With HSE06, we obtain for the (100) facet of ordered CdSe0.8Te0.2 in I-4 (9.7 Å thick film) a mean distance to the closest neighbouring atom of 2.551 Å, a height difference between the highest and lowest nuclei in the film of 9.327 Å and a smallest interatomic separation of 2.441 Å.
Calculations on the (10-10) facet of ScOsGe in P-62m (18.0 Å thick film) with r2SCAN yield a mean distance to the closest neighbouring atom of 2.584 Å, a height difference between the highest and lowest nuclei in the film of 16.69 Å and a smallest interatomic separation of 2.444 Å.
Calculations on the (010) facet of Y6Zn5Al in Cmmm (22.5 Å thick film) with r2SCAN yield a mean distance to the closest neighbouring atom of 3.059 Å, a height difference between the highest and lowest nuclei in the film of 20.19 Å and a smallest interatomic separation of 3.016 Å.
With HSE06, we obtain for the (100) facet of ordered ZnS0.2Te0.8 in Imm2 (6.3 Å thick film) a mean distance to the closest neighbouring atom of 2.493 Å, a height difference between the highest and lowest nuclei in the film of 4.734 Å and a smallest interatomic separation of 2.282 Å.
With r2SCAN, we obtain for the (101) facet of LaYAu4 in P4/mmm (10.4 Å thick film) a mean distance to the closest neighbouring atom of 2.971 Å, a height difference between the highest and lowest nuclei in the film of 9.025 Å and a smallest interatomic separation of 2.884 Å.
With r2SCAN, we obtain for the (11-20) facet of HgBiAs in P3m1 (6.1 Å thick film) a mean distance to the closest neighbouring atom of 2.820 Å, a height difference between the highest and lowest nuclei in the film of 4.616 Å and a smallest interatomic separation of 2.727 Å.
Calculations on the (010) facet of monoclinic Pt3Si (3.9 Å thick film) with r2SCAN yield a mean distance to the closest neighbouring atom of 2.312 Å, a height difference between the highest and lowest nuclei in the film of 3.201 Å and a smallest interatomic separation of 2.252 Å.
With PBEsol, we obtain for the (010) facet of Bi3SbTe6 in P2_1/m (8.6 Å thick film) a mean distance to the closest neighbouring atom of 2.895 Å, a height difference between the highest and lowest nuclei in the film of 7.076 Å and a smallest interatomic separation of 2.815 Å.
With r2SCAN, we obtain for the (110) facet of Ca2W2N5 in C2/m (14.0 Å thick film) a mean distance to the closest neighbouring atom of 1.958 Å, a height difference between the highest and lowest nuclei in the film of 13.14 Å and a smallest interatomic separation of 1.758 Å.
Calculations on a sheet of Pt3SeS5 in Cm (2 layers) with HSE06+D3 yield a mean distance to the closest neighbouring atom of 2.380 Å, a thickness t measured between outermost atomic centres of 7.928 Å and an avg. interlayer spacing of 5.305 Å.
Calculations on the (110) facet of TiTaWRu in P4mm (4.4 Å thick film) with r2SCAN yield a mean distance to the closest neighbouring atom of 2.563 Å, a height difference between the highest and lowest nuclei in the film of 2.124 Å and a smallest interatomic separation of 2.532 Å.
With HSE06+D3, we obtain for a sheet of TiCl2 in C2/m (2 layers) a mean distance to the closest neighbouring atom of 2.432 Å, a thickness t measured between outermost atomic centres of 9.977 Å and an avg. interlayer spacing of 6.463 Å.
Calculations on the (11-20) facet of ZnO in R3m (8.1 Å thick film) with HSE06 yield a mean distance to the closest neighbouring atom of 1.921 Å, a height difference between the highest and lowest nuclei in the film of 6.468 Å and a smallest interatomic separation of 1.854 Å.
Calculations on the (10-10) surface of HfRuGa in P-62m (18.2 Å film) with r2SCAN yield a mean distance to the closest neighbouring atom of 2.596 Å, a height difference between the highest and lowest nuclei in the film of 16.98 Å and a smallest interatomic separation of 2.450 Å.
With r2SCAN, we obtain for the (100) facet of SrAuGa2Sn in Imm2 (8.7 Å thick film) a mean distance to the closest neighbouring atom of 2.781 Å, a height difference between the highest and lowest nuclei in the film of 7.001 Å and a smallest interatomic separation of 2.574 Å.
With r2SCAN, we obtain for the (010) facet of Ag4SiSe4 in Cm (8.8 Å thick film) a mean distance to the closest neighbouring atom of 2.434 Å, a height difference between the highest and lowest nuclei in the film of 8.410 Å and a smallest interatomic separation of 2.241 Å.
Calculations on the (110) surface of Mg2Pd3Zn in P4/mmm (6.3 Å film) with r2SCAN yield a mean distance to the closest neighbouring atom of 2.638 Å, a height difference between the highest and lowest nuclei in the film of 4.509 Å and a smallest interatomic separation of 2.522 Å.
With r2SCAN, we obtain for the (101) facet of Ru4AuAl5 in P4/mmm (8.9 Å thick film) a mean distance to the closest neighbouring atom of 2.515 Å, a height difference between the highest and lowest nuclei in the film of 8.262 Å and a smallest interatomic separation of 2.449 Å.
With r2SCAN, we obtain for the (100) facet of Rh2In2Sn in P4/mbm (10.6 Å thick film) a mean distance to the closest neighbouring atom of 2.643 Å, a height difference between the highest and lowest nuclei in the film of 9.071 Å and a smallest interatomic separation of 2.571 Å.
With HSE06, we obtain for the (100) facet of ordered Cd0.8Hg0.2S0.8Te0.2 in Imm2 (6.4 Å thick film) a mean distance to the closest neighbouring atom of 2.528 Å, a height difference between the highest and lowest nuclei in the film of 5.017 Å and a smallest interatomic separation of 2.474 Å.
Calculations on a (10-10) film of PrCd2 (~9 Å thick, outermost Cd replaced by Li) with PBEsol yield a mean distance to the closest neighbouring atom of 3.013 Å, a thickness t measured between outermost atomic centres of 7.675 Å and a substituent–host NN distance in the slab of 2.987 Å.
With r2SCAN, we obtain for the (10-10) facet of In3Se in R-3m (3.4 Å thick film) a mean distance to the closest neighbouring atom of 2.849 Å, a height difference between the highest and lowest nuclei in the film of 4.393 Å and a smallest interatomic separation of 2.673 Å.
Calculations on the (11-20) facet of Ag2Cu4Al in R3m (5.5 Å thick film) with r2SCAN yield a mean distance to the closest neighbouring atom of 2.479 Å, a height difference between the highest and lowest nuclei in the film of 4.407 Å and a smallest interatomic separation of 2.389 Å.
Calculations on the (11-20) facet of MgLaPd4In2 in R-3m (11.3 Å thick film) with r2SCAN yield a mean distance to the closest neighbouring atom of 2.736 Å, a height difference between the highest and lowest nuclei in the film of 9.278 Å and a smallest interatomic separation of 2.616 Å.